Relaxed structures from a DFT study of an N dangling bond (backed by two Si) near the interface of Si4O5N2 on Si(001)

They can include metastable forms and reference structures, such as a clean host or a free molecule. Learned potentials proposed many of the starting structures, and made any amorphous part.

A reaction's end (H6N22O54Si154, charge +1, net moment 1 μB), relaxed in r2SCAN:
236
Lattice="11.5491 0 0 0 11.5491 0 -0.5436 -0.5228 28.8671" pbc="T T T"
O 10.916 7.309 0.152
O 0.389 11.348 0.314
O 3.298 11.32 0.336
Si 10.291 11.418 0.499
Si 2.201 3.561 0.639
Si 9.301 3.835 0.59
O 5.105 6.012 0.617
Si 4.943 11.251 0.628
Si 4.563 7.533 0.657
Si 5.201 3.286 0.831
Si 9.469 7.449 0.989
Si 2.263 7.595 1.018
Si 1.839 11.351 1.125
Si 9.553 1.782 1.829
O 5.57 8.077 1.819
Si 1.788 5.526 2.025
Si 9.544 9.575 1.964
Si 5.481 1.457 2.142
Si 5.462 5.235 2.055
Si 1.83 1.834 2.234
Si 9.378 5.525 2.233
Si 5.533 9.658 2.295
Si 1.807 9.419 2.391
Si 7.577 1.717 3.273
Si 11.349 1.858 3.417
Si 7.39 5.606 3.42
Si 11.399 5.554 3.43
Si 7.613 9.652 3.398
Si 3.637 5.548 3.515
Si 11.326 9.46 3.518
Si 3.689 1.719 3.631
Si 3.681 9.556 3.743
Si 7.492 3.651 4.74
Si 7.494 7.609 4.712
Si 7.578 -0.069 4.829
Si 11.353 7.497 4.816
Si 11.36 11.446 4.795
Si 3.69 3.678 4.927
Si 11.373 3.703 4.868
Si 3.693 7.503 4.884
Si 3.638 11.438 5.057
Si 9.403 7.532 6.139
Si 9.471 -0.105 6.201
Si 1.739 3.678 6.245
Si 5.64 3.669 6.22
Si 9.409 3.699 6.168
Si 1.73 7.533 6.192
Si 5.636 7.553 6.189
Si 5.653 11.425 6.228
Si 1.664 11.432 6.261
Si 9.417 5.629 7.543
Si 1.709 9.471 7.544
Si 9.443 9.477 7.514
Si 1.722 1.778 7.622
Si 5.622 1.767 7.6
Si 9.451 1.794 7.578
Si 1.741 5.625 7.582
Si 5.642 5.624 7.556
Si 5.613 9.479 7.557
Si 3.677 1.753 8.928
Si 7.533 1.758 8.948
Si 3.694 5.633 8.919
Si 7.53 5.63 8.949
Si 11.35 5.632 8.928
Si 3.649 9.495 8.878
Si 7.535 9.489 8.912
Si 11.353 9.485 8.907
Si 11.36 1.778 8.963
Si -0.174 -0.162 10.314
Si 3.659 -0.168 10.289
Si 7.523 -0.16 10.321
Si -0.175 3.697 10.295
Si 3.681 3.679 10.263
Si 7.519 3.684 10.276
Si -0.174 7.585 10.273
Si 3.659 7.594 10.257
Si 7.529 7.581 10.279
Si 9.435 3.644 11.617
Si 1.768 3.66 11.639
Si 5.596 3.687 11.631
Si 9.461 7.608 11.629
Si 5.583 7.661 11.613
Si 1.762 -0.17 11.69
Si 5.566 -0.16 11.666
Si 9.455 -0.156 11.682
Si 1.746 7.562 11.657
Si 9.48 5.615 12.839
Si 5.532 5.696 12.849
Si 5.563 1.762 13.018
Si 1.755 5.59 12.962
Si 1.747 1.756 13.059
Si 9.444 1.76 13.053
Si 1.805 9.463 13.082
Si 5.615 9.524 13.113
Si 9.448 9.495 13.074
Si 7.516 5.777 14.046
Si -0.215 5.438 14.251
Si 3.691 5.676 14.315
Si -0.184 1.707 14.444
Si 7.483 1.725 14.385
Si 3.673 1.813 14.441
Si -0.153 9.421 14.401
Si 3.713 9.461 14.532
Si 7.557 9.627 14.518
Si 7.326 3.86 15.285
Si -0.123 7.364 15.525
Si 7.528 7.551 15.591
Si 3.612 3.808 15.749
Si -0.182 -0.239 15.812
Si 3.735 -0.099 15.821
Si -0.26 3.613 15.834
Si 3.734 7.477 15.879
Si 7.624 -0.013 16.06
Si 9.067 3.859 16.752
Si 5.625 4.446 16.806
Si 9.489 7.086 16.779
Si 1.681 6.883 16.936
Si 1.747 0.169 17.035
H 1.725 1.668 17.037
Si 5.781 6.801 16.956
Si 1.704 4.37 17.074
Si 5.582 -0.041 17.319
N 9.293 5.429 17.405
Si 9.685 -0.042 17.487
O 8.304 2.759 17.775
O 1.358 7.852 18.227
O 5.365 10.106 18.205
O 6.046 3.952 18.347
N 5.652 1.343 18.432
N 9.775 7.634 18.413
O 10.248 1.118 18.532
O 1.986 3.698 18.549
O 6.285 6.975 18.509
O 9.471 10.23 18.463
Si 6.905 2.596 18.614
Si 9.704 6.004 18.948
Si 1.847 -0.06 19.375
O 11.14 5.44 19.448
Si 9.385 8.932 19.43
O 3.413 8.66 19.547
Si 4.428 9.931 19.549
N 3.564 -0.11 19.614
Si 1.806 8.371 19.689
Si 4.545 1.314 19.802
Si 7.139 7.052 19.894
Si 10.869 1.321 20.043
N 1.049 1.479 19.955
Si 1.927 3.03 20.035
N 7.798 8.657 20.019
O 7.412 2.31 20.111
N 8.485 5.915 20.114
N 1.19 9.985 20.067
N 3.489 2.519 20.575
O 1.364 7.093 20.674
O 7.554 -0.312 20.802
Si 0.448 5.694 20.814
O 10.374 9.019 20.767
O 5.406 9.691 20.811
O 10.601 -0.014 20.906
O 10.154 2.499 20.895
H 6.141 6.819 20.937
O 1.328 4.288 20.97
Si 7.011 9.736 21.073
Si 7.058 1.177 21.244
Si -0.104 10.191 21.189
N 5.375 1.152 21.351
Si 9.017 5.64 21.726
N 10.756 5.87 22.02
H 2.912 0.521 22.098
Si 3.89 1.614 22.082
O 8.638 4.155 22.201
Si 9.253 2.677 22.265
O 8.019 1.632 22.455
O 8.134 6.728 22.532
O 7.292 9.269 22.611
O 0.535 10.387 22.681
Si 7.263 7.812 23.328
O 5.661 7.4 23.385
O 10.192 2.455 23.555
O 3.949 2.056 23.653
Si 10.953 6.184 23.704
H 1.159 4.657 23.783
O 10.828 7.78 24.024
Si 1 10.91 24.17
N 0.863 5.474 24.305
O 3.221 8.083 24.34
O 2.509 -0.051 24.389
O 9.677 5.567 24.48
O 0.048 0.568 24.65
Si 4.721 7.584 24.66
Si 3.574 1.064 24.922
Si 10.47 1.682 24.937
N 7.871 7.77 24.919
N 7.087 4.98 25.077
N 0.871 9.5 25.135
Si 8.337 6.021 25.299
Si 10.893 8.76 25.32
O 4.58 6.013 25.408
O 9.79 9.929 25.438
O 4.892 0.291 25.464
Si 2.182 8.523 25.546
O 9.194 0.935 25.601
H 3.701 5.678 25.709
N 5.387 8.609 25.832
O 10.978 2.8 25.982
Si 1.3 5.563 25.964
Si 7.086 8.823 26.029
N 7.266 10.551 26.032
O 3.005 2.008 26.118
Si 5.916 5.071 26.181
O 1.825 7.077 26.206
Si 8.893 11.028 26.239
O 2.572 4.581 26.364
O 2.968 9.388 26.646
Si 5.932 -0.084 26.668
O 10.885 7.89 26.681
N 5.12 3.666 26.811
N 8.857 6.136 26.945
Si 3.429 3.307 27.016
N 0.005 5.25 27.034
Si 4.455 9.095 27.182
O 6.499 1.277 27.343
Si -0.404 3.609 27.355
Si 10.434 6.51 27.412
O 6.257 6.004 27.501
O 7.438 8.367 27.556
O 9.221 11.023 27.837
Si 6.093 2.738 27.942
Si 7.618 6.777 27.945
N 5.1 10.525 27.896
O 0.761 2.842 28.162
O 4.343 7.866 28.206
O 9.923 3.573 28.378
O 7.449 3.433 28.485
H 1.205 7.321 28.53
N 3.2 3.001 28.729

A reaction's end (H6N22O54Si154, charge +1, net moment 1 μB), relaxed in r2SCAN:
236
Lattice="11.5491 0 0 0 11.5491 0 -0.5436 -0.5228 28.8671" pbc="T T T"
O 10.911 7.292 0.165
O 3.304 11.327 0.343
O 0.394 11.35 0.316
Si 10.297 11.42 0.496
Si 2.193 3.555 0.648
Si 9.295 3.845 0.564
O 5.149 6.021 0.598
Si 4.95 11.257 0.621
Si 4.576 7.535 0.651
Si 5.193 3.279 0.817
Si 9.465 7.446 0.998
Si 2.274 7.585 1.01
Si 1.844 11.351 1.127
Si 9.558 1.791 1.815
O 5.557 8.073 1.839
Si 5.471 5.232 2.039
Si 1.792 5.524 2.028
Si 9.546 9.577 1.962
Si 5.489 1.46 2.142
Si 1.833 1.831 2.244
Si 9.378 5.517 2.23
Si 5.534 9.661 2.294
Si 1.815 9.413 2.385
Si 7.585 1.72 3.268
Si 11.348 1.859 3.414
Si 7.39 5.599 3.418
Si 11.401 5.555 3.427
Si 7.616 9.652 3.396
Si 3.647 5.551 3.506
Si 11.332 9.458 3.513
Si 3.697 1.72 3.631
Si 3.683 9.561 3.742
Si 7.495 3.649 4.741
Si 7.497 7.607 4.707
Si 7.583 -0.067 4.826
Si 11.355 7.497 4.814
Si 11.361 11.446 4.791
Si 3.696 3.682 4.923
Si 11.375 3.704 4.866
Si 3.698 7.505 4.879
Si 3.642 11.441 5.058
Si 9.405 7.532 6.136
Si 9.474 -0.106 6.2
Si 1.743 3.68 6.24
Si 5.643 3.669 6.219
Si 9.412 3.699 6.168
Si 1.734 7.533 6.187
Si 5.64 7.554 6.186
Si 5.658 11.425 6.226
Si 1.665 -0.114 6.258
Si 9.419 5.629 7.542
Si 1.711 9.472 7.539
Si 9.444 9.477 7.512
Si 1.723 1.78 7.618
Si 5.624 1.766 7.599
Si 9.454 1.794 7.576
Si 1.743 5.627 7.58
Si 5.644 5.625 7.554
Si 5.617 9.48 7.555
Si 3.678 1.753 8.926
Si 7.535 1.759 8.947
Si 3.696 5.634 8.917
Si 7.532 5.632 8.948
Si 11.352 5.633 8.927
Si 3.65 9.495 8.875
Si 7.537 9.489 8.911
Si 11.355 9.485 8.905
Si 11.363 1.779 8.962
Si -0.173 -0.162 10.312
Si 3.66 -0.168 10.287
Si 7.524 -0.16 10.32
Si -0.174 3.698 10.294
Si 3.682 3.679 10.262
Si 7.52 3.684 10.275
Si -0.172 7.586 10.272
Si 3.66 7.595 10.256
Si 7.53 7.582 10.28
Si 9.436 3.646 11.617
Si 1.769 3.661 11.639
Si 5.596 3.688 11.63
Si 9.462 7.609 11.629
Si 5.583 7.661 11.612
Si 1.762 -0.171 11.69
Si 5.566 -0.16 11.665
Si 9.456 -0.155 11.681
Si 1.747 7.562 11.657
Si 9.48 5.615 12.84
Si 5.533 5.697 12.849
Si 5.562 1.762 13.018
Si 1.754 5.59 12.962
Si 1.746 1.756 13.06
Si 9.444 1.76 13.053
Si 1.804 9.463 13.082
Si 5.615 9.524 13.113
Si 9.449 9.496 13.075
Si 7.515 5.777 14.046
Si -0.215 5.439 14.253
Si 3.691 5.676 14.315
Si -0.185 1.709 14.444
Si 7.482 1.725 14.384
Si 3.672 1.813 14.441
Si -0.154 9.421 14.403
Si 3.713 9.462 14.532
Si 7.556 9.627 14.518
Si 7.325 3.859 15.286
Si -0.126 7.364 15.53
Si 7.527 7.551 15.591
Si 3.61 3.808 15.75
Si -0.183 -0.237 15.813
Si 3.734 -0.099 15.822
Si -0.263 3.614 15.836
Si 3.732 7.477 15.878
Si 7.621 -0.014 16.061
Si 9.064 3.858 16.755
Si 5.623 4.446 16.805
Si 9.485 7.083 16.782
Si 1.681 6.882 16.937
Si 1.746 0.173 17.035
H 1.725 1.672 17.038
Si 5.779 6.801 16.954
Si 1.703 4.372 17.075
Si 5.578 -0.042 17.322
N 9.285 5.427 17.413
Si 9.682 -0.041 17.485
O 8.3 2.757 17.78
O 1.362 7.848 18.233
O 5.36 10.108 18.213
O 6.043 3.953 18.348
N 5.649 1.343 18.436
N 9.769 7.632 18.418
O 10.242 1.118 18.535
O 6.283 6.973 18.509
O 9.47 10.23 18.462
Si 6.9 2.597 18.615
O 1.981 3.705 18.554
Si 9.697 6.004 18.953
Si 1.843 -0.057 19.374
Si 9.382 8.934 19.429
O 11.13 5.439 19.459
N 3.559 -0.107 19.619
O 3.411 8.663 19.562
Si 4.425 9.934 19.558
Si 1.802 8.372 19.695
Si 4.538 1.317 19.803
Si 7.132 7.058 19.893
Si 10.865 1.322 20.042
N 1.043 1.484 19.957
Si 1.921 3.035 20.038
N 7.795 8.66 20.018
O 7.405 2.316 20.116
N 8.479 5.918 20.127
N 1.182 9.988 20.063
N 3.483 2.522 20.578
O 1.352 7.098 20.681
O 7.556 -0.306 20.808
Si 0.44 5.697 20.821
O 10.367 9.022 20.767
O 5.409 9.699 20.818
O 10.598 -0.008 20.913
O 10.144 2.503 20.894
H 6.135 6.829 20.938
O 1.321 4.291 20.976
Si 7.013 9.741 21.076
Si 7.049 1.18 21.244
Si -0.108 10.192 21.189
N 5.367 1.155 21.354
Si 9.008 5.642 21.735
N 10.744 5.867 22.031
H 2.898 0.523 22.096
Si 3.879 1.612 22.084
O 8.619 4.153 22.23
Si 9.253 2.672 22.265
O 8.001 1.646 22.463
O 8.094 6.693 22.562
O 7.317 9.271 22.61
O 0.533 10.372 22.678
Si 7.227 7.817 23.323
O 5.639 7.43 23.371
O 10.183 2.451 23.559
O 3.948 2.049 23.655
H 1.248 4.724 23.742
Si 10.956 6.163 23.72
O 10.796 7.748 24.073
Si 1.006 10.892 24.167
H 7.067 4.384 24.337
N 0.858 5.464 24.311
O 3.224 8.097 24.342
O 2.516 -0.07 24.374
O 9.645 5.535 24.464
O 0.058 0.559 24.635
Si 4.703 7.517 24.689
Si 3.58 1.039 24.918
Si 10.488 1.675 24.939
N 7.833 7.75 24.926
N 0.875 9.488 25.133
N 7.105 4.952 25.172
Si 8.381 6.086 25.319
Si 10.902 8.758 25.343
O 4.914 0.273 25.428
O 4.594 6.032 25.378
O 9.786 9.92 25.432
Si 2.193 8.506 25.548
O 9.207 0.931 25.599
N 5.376 8.624 25.825
O 11 2.792 25.978
Si 1.346 5.553 25.965
Si 7.058 8.834 26.038
N 7.272 10.557 26.029
O 3.027 1.948 26.14
Si 5.728 5.149 26.166
O 1.808 7.08 26.222
Si 8.9 11.024 26.237
O 2.472 4.472 26.4
Si 5.934 -0.077 26.655
O 10.875 7.919 26.724
O 2.954 9.382 26.665
N 5.093 3.675 26.795
N 8.865 6.155 26.947
Si 3.399 3.288 27.008
N 0.003 5.26 27.013
Si 4.451 9.105 27.173
O 6.494 1.3 27.307
Si -0.399 3.621 27.346
O 6.286 6.035 27.422
Si 10.454 6.514 27.424
O 7.45 8.384 27.559
O 9.23 11.022 27.834
Si 6.078 2.756 27.921
Si 7.62 6.797 27.946
N 5.098 10.543 27.886
O 0.714 2.831 28.204
O 4.376 7.896 28.228
O 9.886 3.597 28.323
O 7.424 3.454 28.485
H 1.204 7.311 28.526
N 3.187 2.984 28.731

A reaction's end (H6N22O54Si154, charge +1, net moment 1 μB), relaxed in r2SCAN:
236
Lattice="11.5491 0 0 0 11.5491 0 -0.5436 -0.5228 28.8671" pbc="T T T"
O 10.909 7.261 0.196
O 0.387 11.349 0.324
O 3.297 11.323 0.349
Si 10.291 11.417 0.515
Si 9.296 3.845 0.58
O 5.119 6.014 0.614
Si 4.571 7.534 0.649
Si 4.944 11.257 0.621
Si 2.208 3.555 0.656
Si 5.21 3.279 0.817
Si 9.453 7.437 1.007
Si 2.272 7.582 1.025
Si 1.838 11.35 1.134
Si 9.56 1.791 1.829
O 5.574 8.079 1.817
Si 5.463 5.229 2.048
Si 1.792 5.521 2.041
Si 9.542 9.569 1.971
Si 5.491 1.46 2.145
Si 1.833 1.831 2.25
Si 9.366 5.514 2.247
Si 5.536 9.659 2.291
Si 1.809 9.411 2.393
Si 7.584 1.718 3.275
Si 11.35 1.859 3.424
Si 7.38 5.599 3.43
Si 11.397 5.552 3.433
Si 7.612 9.652 3.403
Si 3.645 5.546 3.519
Si 11.327 9.457 3.521
Si 3.7 1.718 3.634
Si 3.684 9.556 3.741
Si 7.491 3.647 4.748
Si 7.494 7.607 4.715
Si 7.583 -0.068 4.832
Si 11.355 7.495 4.819
Si 11.361 11.445 4.797
Si 3.695 3.677 4.932
Si 11.373 3.704 4.875
Si 3.698 7.503 4.885
Si 3.644 11.436 5.058
Si 9.404 7.532 6.141
Si 9.474 -0.106 6.205
Si 1.742 3.679 6.247
Si 5.641 3.667 6.227
Si 9.41 3.699 6.173
Si 1.733 7.533 6.192
Si 5.639 7.554 6.193
Si 5.658 11.424 6.23
Si 1.667 11.433 6.26
Si 9.418 5.629 7.546
Si 1.712 9.472 7.543
Si 9.445 9.476 7.516
Si 1.724 1.778 7.622
Si 5.623 1.764 7.604
Si 9.453 1.793 7.58
Si 1.744 5.627 7.584
Si 5.643 5.624 7.559
Si 5.617 9.48 7.56
Si 3.678 1.753 8.929
Si 3.697 5.635 8.921
Si 11.353 5.634 8.929
Si 3.65 9.496 8.878
Si 7.538 9.49 8.915
Si 11.356 9.486 8.908
Si 7.536 1.759 8.95
Si 11.363 1.779 8.964
Si 7.532 5.633 8.952
Si -0.172 -0.161 10.315
Si 3.661 -0.167 10.289
Si 7.525 -0.159 10.323
Si -0.172 3.698 10.295
Si 3.683 3.68 10.263
Si 7.521 3.685 10.277
Si -0.171 7.587 10.275
Si 3.661 7.597 10.259
Si 7.531 7.583 10.283
Si 9.438 3.648 11.617
Si 1.772 3.662 11.638
Si 5.598 3.689 11.631
Si 9.464 7.611 11.631
Si 5.584 7.664 11.614
Si 1.764 -0.168 11.691
Si 5.567 -0.158 11.666
Si 9.457 -0.153 11.684
Si 1.749 7.565 11.66
Si 9.482 5.617 12.841
Si 5.535 5.698 12.849
Si 5.565 1.764 13.017
Si 1.758 5.591 12.962
Si 1.75 1.759 13.06
Si 9.447 1.764 13.053
Si 1.807 9.467 13.084
Si 5.617 9.528 13.114
Si 9.451 9.498 13.077
Si 7.516 5.78 14.044
Si -0.212 5.441 14.249
Si 3.694 5.676 14.314
Si -0.181 1.712 14.442
Si 7.484 1.73 14.383
Si 3.676 1.816 14.44
Si -0.151 9.428 14.404
Si 3.716 9.466 14.533
Si 7.558 9.632 14.519
Si 7.328 3.864 15.287
Si -0.12 7.368 15.523
Si 7.527 7.555 15.589
Si -0.18 -0.229 15.814
Si 3.741 -0.094 15.822
Si -0.259 3.616 15.834
Si 3.616 3.81 15.751
Si 3.735 7.479 15.875
Si 7.627 -0.006 16.06
Si 9.07 3.862 16.75
Si 5.627 4.45 16.808
Si 9.489 7.09 16.767
Si 1.685 6.88 16.929
Si 1.753 0.18 17.03
H 1.732 1.679 17.04
Si 5.778 6.806 16.953
Si 1.707 4.372 17.07
Si 5.587 -0.033 17.32
N 9.293 5.434 17.404
Si 9.687 -0.026 17.487
O 8.308 2.767 17.783
O 1.366 7.842 18.229
O 5.373 10.114 18.208
N 5.659 1.349 18.439
O 6.05 3.96 18.353
N 9.776 7.642 18.403
O 10.242 1.132 18.545
O 6.273 6.984 18.511
O 9.481 10.243 18.463
Si 6.909 2.604 18.618
O 1.981 3.71 18.555
Si 9.703 6.017 18.938
Si 1.853 -0.055 19.366
Si 9.387 8.94 19.417
O 11.129 5.447 19.463
O 3.422 8.666 19.548
N 3.568 -0.104 19.614
Si 4.436 9.939 19.551
Si 1.816 8.376 19.682
Si 4.546 1.321 19.804
Si 7.132 7.075 19.886
Si 10.876 1.318 20.049
N 1.052 1.483 19.958
Si 1.93 3.034 20.035
N 7.8 8.673 20.009
O 7.419 2.322 20.12
N 8.486 5.939 20.112
N 1.192 9.988 20.051
N 3.488 2.522 20.579
O 1.368 7.101 20.677
O 7.562 -0.301 20.808
Si 0.461 5.703 20.806
O 10.377 9.011 20.755
O 5.415 9.702 20.813
O 10.603 -0.018 20.907
O 10.179 2.489 20.938
H 6.155 6.84 20.949
O 1.328 4.295 20.975
Si 7.018 9.746 21.076
Si 7.054 1.184 21.243
Si -0.101 10.184 21.172
N 5.375 1.16 21.354
Si 9.014 5.675 21.711
N 10.767 5.888 22.034
H 2.917 0.509 22.089
Si 3.885 1.611 22.087
O 8.663 4.183 22.207
Si 9.241 2.684 22.268
O 8.015 1.643 22.46
O 8.156 6.732 22.571
O 7.319 9.271 22.606
O 0.536 10.352 22.663
Si 7.226 7.817 23.327
O 5.641 7.434 23.369
O 10.098 2.573 23.646
O 3.927 2.047 23.654
H 1.392 4.81 23.716
Si 11.029 6.162 23.699
O 10.72 7.657 24.208
Si 0.981 10.895 24.152
H 9.529 4.476 24.344
N 0.878 5.435 24.324
O 3.224 8.081 24.334
O 2.477 -0.05 24.389
O 9.656 5.438 24.48
O 0.004 0.573 24.558
Si 4.708 7.492 24.695
Si 3.561 1.05 24.927
N 7.836 7.767 24.928
Si 10.46 1.682 24.961
N 7.104 4.925 25.127
N 0.854 9.474 25.105
O 4.889 0.271 25.434
O 4.598 6.031 25.403
Si 8.229 6.072 25.369
Si 10.893 8.757 25.413
Si 2.194 8.512 25.529
O 9.781 9.92 25.464
O 9.196 0.926 25.623
N 5.365 8.625 25.823
O 10.986 2.792 26.005
Si 1.36 5.56 25.992
Si 7.044 8.835 26.047
N 7.258 10.558 26.035
O 3.015 1.97 26.142
Si 5.801 5.134 26.12
O 1.795 7.095 26.218
Si 8.88 11.021 26.262
O 2.476 4.486 26.434
O 2.943 9.403 26.64
Si 5.918 -0.073 26.657
N 5.104 3.679 26.805
O 10.902 7.967 26.817
N 8.874 6.196 26.944
Si 3.425 3.3 27.017
N -0.011 5.274 26.999
Si 4.435 9.107 27.164
O 6.489 1.293 27.314
Si -0.396 3.634 27.369
O 6.262 6.021 27.476
Si 10.451 6.535 27.451
O 7.431 8.386 27.569
Si 6.086 2.763 27.91
N 5.083 10.542 27.885
O 9.213 11.021 27.856
Si 7.598 6.792 27.957
O 0.727 2.847 28.21
O 4.329 7.903 28.221
O 9.903 3.624 28.359
O 7.443 3.434 28.484
H 1.202 7.3 28.54
N 3.198 2.977 28.74
